When Na$_{2}$NiVF$_{7}$ (space group Imma, No. 74) is calculated with PBE+U, the lattice constant a is 7.337 Å, the lattice constant b is 10.44 Å and the lattice constant c is 7.565 Å. When ordered Ta$_{0.25}$Nb$_{0.75}$ (space group Fm$\bar{3}$m, No. 225) is calculated with PET-OMat-S (machine-learned potential), the lowest optical phonon at the zone centre (negative if imaginary) is 128.7 cm⁻¹. We ran PBEsol on MgCd$_{3}$Zn$_{2}$S$_{6}$ (space group P3m1, No. 156) and found that its elastic constant C13 is 45.99 GPa, its elastic constant C33 is 116.3 GPa, its elastic constant C44 is 17.26 GPa, its Poisson's ratio (Hill average) is 0.356, its longitudinal speed of sound in a polycrystal is 4.692 km/s and its transverse speed of sound in a polycrystal is 2.221 km/s. We ran SevenNet-0 (machine-learned potential) on Fe$_{8}$CoNi$_{3}$ (space group P$\bar{3}$m1, No. 164) and found that its bulk modulus is 260 GPa. When MoPtS$_{4}$ (space group P$\bar{6}$m2, No. 187) (uniaxial strain ε = -0.8% along [11$\bar{2}$0]) is calculated with PBE+D3(BJ), the density of states within about 0.2 eV of the Fermi level is 0.548 states/eV per atom, the energy relative to the unstrained cell is 0.430 meV/atom and the uniaxial stress, positive in tension is -0.775 GPa. We ran PBE on ordered PbHf$_{0.5}$Ti$_{0.5}$S$_{3}$ (space group Pmm2, No. 25) (under an applied pressure of 6 GPa) and found that its volume is 22.4 Å³/atom. We ran GFN1-xTB (tight binding) on TiVN$_{2}$ (space group Pmm2, No. 25) ((010) biaxial strain, ε = -1%) and found that its volume is 8.5 Å³/atom. We ran SevenNet-0 (machine-learned potential) on ordered In$_{0.5}$Al$_{0.5}$P$_{0.5}$Sb$_{0.5}$ (space group R3m, No. 160) and found that its formation energy is -0.24 eV/atom. When WMo$_{2}$S$_{6}$ (space group Cm, No. 8) (uniaxial strain ε = -1.5% along [010]) is calculated with PBE+D3(BJ), the longest distance from W to its first shell of neighbours is 2.404 Å and the mean transverse strain is 0.318 %. When ordered Sn$_{0.7}$Si$_{0.3}$ (space group Imm2, No. 44) (+2% biaxial strain in (001), no Poisson relaxation) is calculated with PBEsol, the mean distance to the nearest neighbour is 2.790 Å, the shortest distance from Sn to its first shell of neighbours is 2.731 Å and the longest distance from Sn to its first shell of neighbours is 3.214 Å. When a sheet of CuSnO2 (+2.25% biaxial strain in its plane) is calculated with PBEsol (remark: doubtful), the work function is 5.30 eV. We ran PBE on NiB3C (space group P21/c) and found that its formation energy is 0.18 eV/atom.